DFT results

antipolar orthorhombic (Pbca) Hf0.5Zr0.5O2 with Ga on 6.25% of the cation sites and compensating vacancies on 1.56% of the O sites, clamped to the polar phase's (111) plane at -2% biaxial strain, in its own lowest orientation, one quasi-random Hf15Zr15Ga2O63 cell by r2SCAN+rVV10 => volume per cation site 32.37 Å3, in-plane film stress, averaged over the two in-plane directions (tensile > 0) -7.8 GPa
polar orthorhombic (Pca21) HfO2 with Sc on 6.25% of the cation sites and compensating vacancies on 1.56% of the O sites, Hf30Sc2O63 SQS (one configuration), (001) film strained biaxially by -3%, collective polarization reversal, anions crossing the cation planes, Pbcm-mediated by r2SCAN+rVV10 => volume per cation site (TS) 31.82 Å3, calculated band gap (at the transition state) 3.6 eV
polar orthorhombic HfO2 (space group 29) with a cation-site Ti fraction of 6.25%, film orientation (111), -3% biaxial strain, single quasi-random Hf30Ti2O64 supercell, lowest unconstrained path located for switching 32 formula units by r2SCAN+rVV10 => volume per cation site (TS) 31.69 Å3, calculated band gap (at the transition state) 3.5 eV
layered hexagonal (held flat) AlN with Mg on 25% of the cation sites and Ta on 12.5% of the cation sites, clamped to the wurtzite phase's (0001) plane at +2% biaxial strain, one quasi-random Al30Mg12Ta6N48 cell by r2SCAN+rVV10 => volume per cation site 20.39 Å3, c/a 1.332, in-plane film stress, averaged over the two in-plane directions (tensile > 0) -15.8 GPa
AlN (wurtzite), Y content 25% of all cation sites, adjacent basal planes filled in turn by Y, σ = 0, Al36Y12N48 supercell by r2SCAN+rVV10 => volume per cation site 24.18 Å3, c/a 1.634, mean wurtzite internal parameter u 0.3777
B-substituted Al0.75Sc0.25N in the layered hexagonal phase, kept flat, with B at 8.33% cation-site occupancy, pinned to the wurtzite polymorph's (0001) surface mesh, biaxial in-plane strain of 0%, cation disorder from a single Al32Sc12B4N48 SQS by r2SCAN+rVV10 => volume per cation site 20.28 Å3, c/a 1.421, in-plane film stress, averaged over the two in-plane directions (tensile > 0) -14.8 GPa
polar orthorhombic (Pca21) HfO2 with Ce on 6.25% of the cation sites, (111) film at 0% biaxial strain, one quasi-random Hf30Ce2O64 cell, uniform polarization reversal with oxygen crossing the cation planes, through Pbcm by r2SCAN+rVV10 => volume per cation site (TS) 33.02 Å3, calculated band gap (at the transition state) 2.4 eV
Y–Sc co-doped polar o-phase Hf0.5Zr0.5O2 (Pca2_1) with Y on 6.25% and Sc on 6.25% of cation sites, compensated by vacancies on 3.12% of O sites, σ = 0, Hf14Zr14Y2Sc2O62 SQS (one configuration), lowest path found for P reversal of 32 f.u., no constraint on the path by r2SCAN+rVV10 (remark: the polar phase is strongly distorted) => volume per cation site (TS) 33.80 Å3, calculated band gap (at the transition state) 4.1 eV
wurtzite ZnO doped with 50% Mg on the cation sites, with the dopants aligned in continuous columns along the c axis, σ = 0, Zn24Mg24O48 supercell by r2SCAN+rVV10 => volume per cation site 23.44 Å3, c/a 1.581, mean wurtzite internal parameter u 0.3853
Y-doped zinc-blende Ga0.75Sc0.25N (12.5% of cations replaced), cell and ions relaxed to zero stress, single Ga30Sc12Y6N48 SQS cell by r2SCAN+rVV10 => volume per cation site 25.56 Å3
wurtzite GaN with B on 4.17% of the cation sites, (0001) film at -1% biaxial strain, one quasi-random Ga46B2N48 cell by r2SCAN+rVV10 => volume per cation site 21.73 Å3, c/a 1.654, mean wurtzite internal parameter u 0.3741, in-plane film stress, averaged over the two in-plane directions (tensile > 0) -4.9 GPa
polar orthorhombic (Pca21) HfO2 with Ca on 3.12% of the cation sites and compensating vacancies on 1.56% of the O sites, (001) film, -3% epitaxial strain, one Hf31CaO63 SQS supercell by r2SCAN+rVV10 => volume per cation site 31.96 Å3, average polar distortion amplitude per anion, measured from the fluorite positions 0.296 Å, in-plane film stress, averaged over the two in-plane directions (tensile > 0) -15.6 GPa
polar orthorhombic (Pca21) HfO2 with Ce on 12.5% of the cation sites, with the dopants clustered on neighbouring sites, stress-free, Hf28Ce4O64 cell, lowest unconstrained path found for polarization reversal in 32 formula units by r2SCAN+rVV10 => volume per cation site (TS) 34.18 Å3, calculated band gap (at the transition state) 2.5 eV
aluminum–yttrium co-doped tetragonal ZrO2 (P42/nmc), on 3.12% and 3.12% of cation sites respectively, with 1.56% of O sites vacant as compensation, cell and ions relaxed to zero stress, single Zr30AlYO63 SQS cell by r2SCAN+rVV10 => volume per cation site 33.53 Å3
centrosymmetric orthorhombic (Pbcn) Hf0.5Zr0.5O2 with Ti dopants on 18.8% of the metal sites, cell and ions relaxed to zero stress, single Hf13Zr13Ti6O64 SQS cell by r2SCAN+rVV10 => volume per cation site 35.41 Å3
wurtzite Zn0.67Mg0.33O with 4.17% of the anions replaced by S, cell and ions relaxed to zero stress, single Zn32Mg16O46S2 SQS cell by r2SCAN+rVV10 => volume per cation site 23.93 Å3, c/a 1.592, mean wurtzite internal parameter u 0.3831
polar orthorhombic (Pca21) Hf0.5Zr0.5O2 with Sc on 6.25% of the cation sites and Ta on 6.25% of the cation sites, stress-free, one quasi-random Hf14Zr14Sc2Ta2O64 cell, lowest unconstrained path found for polarization reversal in 32 formula units by r2SCAN+rVV10 => volume per cation site (TS) 32.95 Å3, calculated band gap (at the transition state) 4.2 eV
polar orthorhombic (Pca21) HfO2 with Al on 6.25% of the cation sites and compensating vacancies on 1.56% of the O sites, (111) film at +1% biaxial strain, one quasi-random Hf30Al2O63 cell, uniform polarization reversal with oxygen crossing the cation planes, through Pbcm by r2SCAN+rVV10 => volume per cation site (TS) 32.61 Å3, calculated band gap (at the transition state) 4.0 eV
wurtzite-phase GaN, (0001) growth plane, +2% biaxial strain by r2SCAN+rVV10 => volume per cation site 23.30 Å3, c/a 1.581, mean wurtzite internal parameter u 0.3815, in-plane film stress, averaged over the two in-plane directions (tensile > 0) 8.4 GPa
magnesium- and tantalum-codoped wurtzite AlN, with 4.17% and 2.08% of cation sites occupied, respectively, cell and ions relaxed to zero stress, single Al45Mg2TaN48 SQS cell by r2SCAN+rVV10 => volume per cation site 21.05 Å3, c/a 1.596, mean wurtzite internal parameter u 0.3826
polar orthorhombic (Pca21) HfO2 with Mg on 3.12% of the cation sites and compensating vacancies on 1.56% of the O sites, +2% biaxial strain relative to the polar phase's (111) plane, lowest-energy orientation for this phase, one Hf31MgO63 SQS cell by r2SCAN+rVV10 => volume per cation site 33.88 Å3, in-plane film stress, averaged over the two in-plane directions (tensile > 0) 7.0 GPa
wurtzite GaN with 8.33% Sc on the cation sublattice, uniform switching path through layered-hexagonal, (0001) film, ε_biax = 0%, one quasirandom Ga44Sc4N48 cell by r2SCAN+rVV10 => volume per cation site (TS) 22.32 Å3, c/a at the transition state 1.565, calculated band gap (at the transition state) 2.4 eV
wurtzite AlN with Er on 8.33% of the cation sites, stress-free, one quasi-random Al44Er4N48 cell by r2SCAN+rVV10 => volume per cation site 21.73 Å3, c/a 1.587, mean wurtzite internal parameter u 0.3843
polar orthorhombic (Pca21) ZrO2 with Yb on 12.5% of the cation sites and compensating vacancies on 3.12% of the O sites, stress-free, one quasi-random Zr28Yb4O62 cell, uniform polarization reversal through the tetragonal structure by r2SCAN+rVV10 (remark: 4f levels left out) => volume per cation site (TS) 34.27 Å3, calculated band gap (at the transition state) 4.1 eV
magnesium- and niobium-codoped wurtzite GaN, with 33.3% and 16.7% of cation sites occupied, respectively, σ = 0, Ga24Mg16Nb8N48 SQS (one configuration), lowest path found for P reversal of 48 f.u., no constraint on the path by r2SCAN+rVV10 => volume per cation site (TS) 24.89 Å3, c/a at the transition state 1.587, calculated band gap (at the transition state) 1.7 eV
wz-ZnO with Mg on 25% of all cation sites, ordered into alternate cation layers along c, Zn36Mg12O48 cell at zero stress, uniform ferroelectric switching through the h-BN-like structure by r2SCAN+rVV10 => volume per cation site (TS) 22.51 Å3, c/a at the transition state 1.324, calculated band gap (at the transition state) 1.8 eV
non-polar orthorhombic (Pbcn) HfO2 with Ti on 9.38% of the cation sites, stress-free, one quasi-random Hf29Ti3O64 cell by r2SCAN+rVV10 => volume per cation site 35.81 Å3
polar orthorhombic (Pca21) Hf0.5Zr0.5O2 with La on 6.25% of the cation sites and compensating vacancies on 1.56% of the O sites, (111) film at -3% biaxial strain, one quasi-random Hf15Zr15La2O63 cell, lowest unconstrained path found for polarization reversal in 32 formula units by r2SCAN+rVV10 => volume per cation site (TS) 33.15 Å3, calculated band gap (at the transition state) 3.6 eV
Hf0.75Zr0.25O2 (Pca2₁), σ = 0, Hf24Zr8O64 SQS (one configuration), lowest path found for P reversal of 32 f.u., no constraint on the path by r2SCAN+rVV10 => volume per cation site (TS) 33.02 Å3, calculated band gap (at the transition state) 4.8 eV
polar orthorhombic (Pca21) Hf0.5Zr0.5O2 with Ca on 3.12% of the cation sites and compensating vacancies on 1.56% of the O sites, (111) film, +1% epitaxial strain, one Zr16Hf15CaO63 SQS supercell by r2SCAN+rVV10 => volume per cation site 34.07 Å3, average polar distortion amplitude per anion, measured from the fluorite positions 0.266 Å, in-plane film stress, averaged over the two in-plane directions (tensile > 0) 3.6 GPa
polar orthorhombic Hf0.5Zr0.5O2 (space group 29) with a cation-site Ce fraction of 9.38%, σ = 0, Zr15Hf14Ce3O64 SQS (one configuration), homogeneous P reversal through Pbcm, O anions traversing the metal planes by r2SCAN+rVV10 => volume per cation site (TS) 33.44 Å3, calculated band gap (at the transition state) 2.3 eV
wurtzite AlN doped with 16.7% Sc on the cation sites, with the dopants aligned in continuous columns along the c axis, σ = 0, Al40Sc8N48 supercell by r2SCAN+rVV10 => volume per cation site 21.86 Å3, c/a 1.569, mean wurtzite internal parameter u 0.3878